Simulation summary

compound & space group & case & method & result \\
\hline
TiGeO$_4$ & Cmmm & - & r2SCAN, harmonic & lowest optical phonon at Γ (negative if imaginary) by r2SCAN 117 cm⁻¹; highest phonon at Γ without the LO shift by r2SCAN 826 cm⁻¹; lowest phonon among the waves that double the cell (negative if imaginary) by r2SCAN 100 cm⁻¹; most imaginary phonon (negative, or 0 if there is none) by r2SCAN 0 cm⁻¹; top of the phonon spectrum by r2SCAN 844 cm⁻¹; mean phonon frequency by r2SCAN 417 cm⁻¹ \\
CuHg$_2$BSe$_4$ & I$\bar{4}$ & - & r2SCAN, harmonic & lowest optical phonon at Γ (negative if imaginary) by r2SCAN 27 cm⁻¹; highest phonon at Γ without the LO shift by r2SCAN 537 cm⁻¹; lowest phonon among the waves that double the cell (negative if imaginary) by r2SCAN 23 cm⁻¹; most imaginary phonon (negative, or 0 if there is none) by r2SCAN 0 cm⁻¹; top of the phonon spectrum by r2SCAN 556 cm⁻¹; mean phonon frequency by r2SCAN 173 cm⁻¹ \\
NaTaN$_2$ & R$\bar{3}$m & - & r2SCAN, harmonic & lowest optical phonon at Γ (negative if imaginary) by r2SCAN -54 cm⁻¹; highest phonon at Γ without the LO shift by r2SCAN 679 cm⁻¹; lowest phonon among the waves that double the cell (negative if imaginary) by r2SCAN -55 cm⁻¹; most imaginary phonon (negative, or 0 if there is none) by r2SCAN -55 cm⁻¹; top of the phonon spectrum by r2SCAN 719 cm⁻¹ \\
Ag8In8OTe7Se8 & C2 & - & r2SCAN, harmonic & lowest optical phonon at Γ (negative if imaginary) by r2SCAN 22 cm⁻¹; highest phonon at Γ without the LO shift by r2SCAN 504 cm⁻¹; lowest phonon among the waves that double the cell (negative if imaginary) by r2SCAN 19 cm⁻¹; most imaginary phonon (negative, or 0 if there is none) by r2SCAN 0 cm⁻¹; top of the phonon spectrum by r2SCAN 508 cm⁻¹; mean phonon frequency by r2SCAN 117 cm⁻¹ \\
ZrTa$_2$C$_3$ & P$\bar{3}$m1 & - & r2SCAN, harmonic & lowest optical phonon at Γ (negative if imaginary) by r2SCAN 96 cm⁻¹; highest phonon at Γ without the LO shift by r2SCAN 657 cm⁻¹; lowest phonon among the waves that double the cell (negative if imaginary) by r2SCAN 76 cm⁻¹; most imaginary phonon (negative, or 0 if there is none) by r2SCAN 0 cm⁻¹; top of the phonon spectrum by r2SCAN 694 cm⁻¹; mean phonon frequency by r2SCAN 374 cm⁻¹ \\
ordered In$_{1.5}$Ga$_{0.5}$O$_3$ & R$\bar{3}$ & - & r2SCAN, harmonic & lowest optical phonon at Γ (negative if imaginary) by r2SCAN 104 cm⁻¹; highest phonon at Γ without the LO shift by r2SCAN 674 cm⁻¹; lowest phonon among the waves that double the cell (negative if imaginary) by r2SCAN 75 cm⁻¹; most imaginary phonon (negative, or 0 if there is none) by r2SCAN 0 cm⁻¹; top of the phonon spectrum by r2SCAN 677 cm⁻¹; mean phonon frequency by r2SCAN 339 cm⁻¹ \\
Sc2InS & P63/mmc & - & r2SCAN, harmonic & lowest optical phonon at Γ (negative if imaginary) by r2SCAN 64 cm⁻¹; highest phonon at Γ without the LO shift by r2SCAN 354 cm⁻¹; lowest phonon among the waves that double the cell (negative if imaginary) by r2SCAN 39 cm⁻¹; most imaginary phonon (negative, or 0 if there is none) by r2SCAN 0 cm⁻¹; top of the phonon spectrum by r2SCAN 370 cm⁻¹; mean phonon frequency by r2SCAN 198 cm⁻¹ \\
Zr$_2$BN & Cmcm & - & r2SCAN, harmonic & lowest optical phonon at Γ (negative if imaginary) by r2SCAN 128 cm⁻¹; highest phonon at Γ without the LO shift by r2SCAN 728 cm⁻¹; lowest phonon among the waves that double the cell (negative if imaginary) by r2SCAN 71 cm⁻¹; most imaginary phonon (negative, or 0 if there is none) by r2SCAN 0 cm⁻¹; top of the phonon spectrum by r2SCAN 751 cm⁻¹; mean phonon frequency by r2SCAN 356 cm⁻¹ \\
MgHf$_3$N & Cmcm & - & r2SCAN, harmonic & lowest optical phonon at Γ (negative if imaginary) by r2SCAN 79 cm⁻¹; highest phonon at Γ without the LO shift by r2SCAN 561 cm⁻¹; lowest phonon among the waves that double the cell (negative if imaginary) by r2SCAN 49 cm⁻¹; most imaginary phonon (negative, or 0 if there is none) by r2SCAN 0 cm⁻¹; top of the phonon spectrum by r2SCAN 562 cm⁻¹; mean phonon frequency by r2SCAN 222 cm⁻¹ \\
RuIn2 & Fddd & - & r2SCAN, harmonic & lowest optical phonon at Γ (negative if imaginary) by r2SCAN 41 cm⁻¹; highest phonon at Γ without the LO shift by r2SCAN 224 cm⁻¹; lowest phonon among the waves that double the cell (negative if imaginary) by r2SCAN 53 cm⁻¹; most imaginary phonon (negative, or 0 if there is none) by r2SCAN 0 cm⁻¹; top of the phonon spectrum by r2SCAN 224 cm⁻¹; mean phonon frequency by r2SCAN 134 cm⁻¹ \\
ScZr3 & P63/mmc & - & r2SCAN, harmonic & lowest optical phonon at Γ (negative if imaginary) by r2SCAN 86 cm⁻¹; highest phonon at Γ without the LO shift by r2SCAN 202 cm⁻¹; lowest phonon among the waves that double the cell (negative if imaginary) by r2SCAN 66 cm⁻¹; most imaginary phonon (negative, or 0 if there is none) by r2SCAN 0 cm⁻¹; top of the phonon spectrum by r2SCAN 225 cm⁻¹; mean phonon frequency by r2SCAN 145 cm⁻¹ \\
Pd6Ag3Te & P21/m & - & r2SCAN, harmonic & lowest optical phonon at Γ (negative if imaginary) by r2SCAN 45 cm⁻¹; highest phonon at Γ without the LO shift by r2SCAN 204 cm⁻¹; lowest phonon among the waves that double the cell (negative if imaginary) by r2SCAN 25 cm⁻¹; most imaginary phonon (negative, or 0 if there is none) by r2SCAN 0 cm⁻¹; top of the phonon spectrum by r2SCAN 208 cm⁻¹; mean phonon frequency by r2SCAN 122 cm⁻¹ \\
Y$_8$Al$_7$SbO$_{24}$ & P$\bar{1}$ & - & r2SCAN, harmonic & lowest optical phonon at Γ (negative if imaginary) by r2SCAN 67 cm⁻¹; highest phonon at Γ without the LO shift by r2SCAN 737 cm⁻¹; lowest phonon among the waves that double the cell (negative if imaginary) by r2SCAN 44 cm⁻¹; most imaginary phonon (negative, or 0 if there is none) by r2SCAN 0 cm⁻¹; top of the phonon spectrum by r2SCAN 800 cm⁻¹; mean phonon frequency by r2SCAN 372 cm⁻¹ \\
Bi$_3$AsTe$_6$ & R3m & - & r2SCAN+rVV10, harmonic & lowest optical phonon at Γ (negative if imaginary) by r2SCAN 12 cm⁻¹; highest phonon at Γ without the LO shift by r2SCAN 175 cm⁻¹; lowest phonon among the waves that double the cell (negative if imaginary) by r2SCAN 9 cm⁻¹; most imaginary phonon (negative, or 0 if there is none) by r2SCAN 0 cm⁻¹; top of the phonon spectrum by r2SCAN 176 cm⁻¹; mean phonon frequency by r2SCAN 85 cm⁻¹ \\
ScPt$_5$Si & P4/mmm & - & r2SCAN, harmonic & lowest optical phonon at Γ (negative if imaginary) by r2SCAN 81 cm⁻¹; highest phonon at Γ without the LO shift by r2SCAN 371 cm⁻¹; lowest phonon among the waves that double the cell (negative if imaginary) by r2SCAN 45 cm⁻¹; most imaginary phonon (negative, or 0 if there is none) by r2SCAN 0 cm⁻¹; top of the phonon spectrum by r2SCAN 371 cm⁻¹; mean phonon frequency by r2SCAN 167 cm⁻¹ \\
Si$_{53}$C & F$\bar{4}$3m & - & r2SCAN, harmonic & lowest optical phonon at Γ (negative if imaginary) by r2SCAN 110 cm⁻¹; highest phonon at Γ without the LO shift by r2SCAN 577 cm⁻¹; most imaginary phonon (negative, or 0 if there is none) by r2SCAN 0 cm⁻¹; top of the phonon spectrum by r2SCAN 579 cm⁻¹; mean phonon frequency by r2SCAN 342 cm⁻¹; ratio of the lowest phonon gap's upper edge to its lower (1 if there is no gap) by r2SCAN 1.1 \\
La$_2$WN$_3$ & Immm & - & r2SCAN, harmonic & lowest optical phonon at Γ (negative if imaginary) by r2SCAN 108 cm⁻¹; highest phonon at Γ without the LO shift by r2SCAN 626 cm⁻¹; lowest phonon among the waves that double the cell (negative if imaginary) by r2SCAN 19 cm⁻¹; most imaginary phonon (negative, or 0 if there is none) by r2SCAN 0 cm⁻¹; top of the phonon spectrum by r2SCAN 779 cm⁻¹; mean phonon frequency by r2SCAN 275 cm⁻¹ \\
La$_2$NiPt & Amm2 & - & r2SCAN, harmonic & lowest optical phonon at Γ (negative if imaginary) by r2SCAN 73 cm⁻¹; highest phonon at Γ without the LO shift by r2SCAN 127 cm⁻¹; lowest phonon among the waves that double the cell (negative if imaginary) by r2SCAN 32 cm⁻¹; most imaginary phonon (negative, or 0 if there is none) by r2SCAN 0 cm⁻¹; top of the phonon spectrum by r2SCAN 154 cm⁻¹; mean phonon frequency by r2SCAN 85 cm⁻¹ \\
PbZrO$_4$ & I4$_1$/a & - & r2SCAN, harmonic & lowest optical phonon at Γ (negative if imaginary) by r2SCAN 14 cm⁻¹; highest phonon at Γ without the LO shift by r2SCAN 659 cm⁻¹; lowest phonon among the waves that double the cell (negative if imaginary) by r2SCAN -47 cm⁻¹; most imaginary phonon (negative, or 0 if there is none) by r2SCAN -47 cm⁻¹; top of the phonon spectrum by r2SCAN 682 cm⁻¹ \\
BiRu$_2$O$_6$ & P$\bar{3}$1m & - & r2SCAN, harmonic & lowest optical phonon at Γ (negative if imaginary) by r2SCAN 109 cm⁻¹; highest phonon at Γ without the LO shift by r2SCAN 627 cm⁻¹; lowest phonon among the waves that double the cell (negative if imaginary) by r2SCAN -74 cm⁻¹; most imaginary phonon (negative, or 0 if there is none) by r2SCAN -74 cm⁻¹; top of the phonon spectrum by r2SCAN 649 cm⁻¹ \\
Ag$_5$Au$_2$ & C2/c & - & r2SCAN, harmonic & lowest optical phonon at Γ (negative if imaginary) by r2SCAN 56 cm⁻¹; highest phonon at Γ without the LO shift by r2SCAN 159 cm⁻¹; lowest phonon among the waves that double the cell (negative if imaginary) by r2SCAN 33 cm⁻¹; most imaginary phonon (negative, or 0 if there is none) by r2SCAN 0 cm⁻¹; top of the phonon spectrum by r2SCAN 160 cm⁻¹; mean phonon frequency by r2SCAN 100 cm⁻¹ \\
Zn$_{16}$Ti$_7$GeO$_{32}$ & C2 & - & r2SCAN, harmonic & lowest optical phonon at Γ (negative if imaginary) by r2SCAN 87 cm⁻¹; highest phonon at Γ without the LO shift by r2SCAN 716 cm⁻¹; lowest phonon among the waves that double the cell (negative if imaginary) by r2SCAN 66 cm⁻¹; most imaginary phonon (negative, or 0 if there is none) by r2SCAN 0 cm⁻¹; top of the phonon spectrum by r2SCAN 728 cm⁻¹; mean phonon frequency by r2SCAN 344 cm⁻¹ \\
UFeZn$_2$ & P2$_1$/m & - & r2SCAN, harmonic & lowest optical phonon at Γ (negative if imaginary) by r2SCAN 81 cm⁻¹; highest phonon at Γ without the LO shift by r2SCAN 301 cm⁻¹; lowest phonon among the waves that double the cell (negative if imaginary) by r2SCAN 48 cm⁻¹; most imaginary phonon (negative, or 0 if there is none) by r2SCAN 0 cm⁻¹; top of the phonon spectrum by r2SCAN 316 cm⁻¹; mean phonon frequency by r2SCAN 159 cm⁻¹ \\
MgB$_9$N & R$\bar{3}$m & element: Mg & r2SCAN, harmonic & lowest optical phonon at Γ (negative if imaginary) by r2SCAN 136 cm⁻¹; highest phonon at Γ without the LO shift by r2SCAN 1210 cm⁻¹; lowest phonon among the waves that double the cell (negative if imaginary) by r2SCAN 116 cm⁻¹; most imaginary phonon (negative, or 0 if there is none) by r2SCAN 0 cm⁻¹; top of the phonon spectrum by r2SCAN 1212 cm⁻¹; mean phonon frequency by r2SCAN 692 cm⁻¹ \\
ThNb$_2$O$_7$ & C2/m & - & r2SCAN, harmonic & lowest optical phonon at Γ (negative if imaginary) by r2SCAN -2 cm⁻¹; highest phonon at Γ without the LO shift by r2SCAN 808 cm⁻¹; lowest phonon among the waves that double the cell (negative if imaginary) by r2SCAN -27 cm⁻¹; most imaginary phonon (negative, or 0 if there is none) by r2SCAN -27 cm⁻¹; top of the phonon spectrum by r2SCAN 858 cm⁻¹ \\
MnAl$_2$ & I4/mmm & - & r2SCAN, harmonic & lowest optical phonon at Γ (negative if imaginary) by r2SCAN 266 cm⁻¹; highest phonon at Γ without the LO shift by r2SCAN 360 cm⁻¹; lowest phonon among the waves that double the cell (negative if imaginary) by r2SCAN -57 cm⁻¹; most imaginary phonon (negative, or 0 if there is none) by r2SCAN -57 cm⁻¹; top of the phonon spectrum by r2SCAN 383 cm⁻¹ \\
ScAgIn2 & P4/mmm & - & r2SCAN, harmonic & lowest optical phonon at Γ (negative if imaginary) by r2SCAN 77 cm⁻¹; highest phonon at Γ without the LO shift by r2SCAN 220 cm⁻¹; lowest phonon among the waves that double the cell (negative if imaginary) by r2SCAN 42 cm⁻¹; most imaginary phonon (negative, or 0 if there is none) by r2SCAN 0 cm⁻¹; top of the phonon spectrum by r2SCAN 221 cm⁻¹; mean phonon frequency by r2SCAN 116 cm⁻¹ \\
Ba$_2$NiScPO$_3$ & P4/nmm & - & r2SCAN, harmonic & lowest optical phonon at Γ (negative if imaginary) by r2SCAN -20 cm⁻¹; highest phonon at Γ without the LO shift by r2SCAN 610 cm⁻¹; lowest phonon among the waves that double the cell (negative if imaginary) by r2SCAN -22 cm⁻¹; most imaginary phonon (negative, or 0 if there is none) by r2SCAN -22 cm⁻¹; top of the phonon spectrum by r2SCAN 680 cm⁻¹ \\
La$_2$CoGaO$_6$ & Pmma & - & r2SCAN+rVV10, harmonic & lowest optical phonon at Γ (negative if imaginary) by r2SCAN 19 cm⁻¹; highest phonon at Γ without the LO shift by r2SCAN 750 cm⁻¹; lowest phonon among the waves that double the cell (negative if imaginary) by r2SCAN 22 cm⁻¹; most imaginary phonon (negative, or 0 if there is none) by r2SCAN 0 cm⁻¹; top of the phonon spectrum by r2SCAN 751 cm⁻¹; mean phonon frequency by r2SCAN 333 cm⁻¹ \\
Gd$_3$SbO$_7$ & Cmcm & - & harmonic phonons (r2SCAN, with PBEsol's Born charges) & lowest optical phonon at Γ (negative if imaginary) by r2SCAN 38 cm⁻¹; highest phonon at Γ without the LO shift by r2SCAN 770 cm⁻¹; lowest phonon among the waves that double the cell (negative if imaginary) by r2SCAN 32 cm⁻¹; most imaginary phonon (negative, or 0 if there is none) by r2SCAN 0 cm⁻¹; top of the phonon spectrum by r2SCAN 770 cm⁻¹; mean phonon frequency by r2SCAN 324 cm⁻¹ \\
Zr$_3$PbC & Pm$\bar{3}$m & - & r2SCAN, harmonic & lowest optical phonon at Γ (negative if imaginary) by r2SCAN 108 cm⁻¹; highest phonon at Γ without the LO shift by r2SCAN 500 cm⁻¹; lowest phonon among the waves that double the cell (negative if imaginary) by r2SCAN -90 cm⁻¹; most imaginary phonon (negative, or 0 if there is none) by r2SCAN -90 cm⁻¹; top of the phonon spectrum by r2SCAN 509 cm⁻¹ \\
L21 Pd$_2$TiIn & - & - & r2SCAN, harmonic & lowest optical phonon at Γ (negative if imaginary) by r2SCAN 86 cm⁻¹; highest phonon at Γ without the LO shift by r2SCAN 187 cm⁻¹; lowest phonon among the waves that double the cell (negative if imaginary) by r2SCAN 36 cm⁻¹; most imaginary phonon (negative, or 0 if there is none) by r2SCAN -23 cm⁻¹; top of the phonon spectrum by r2SCAN 216 cm⁻¹ \\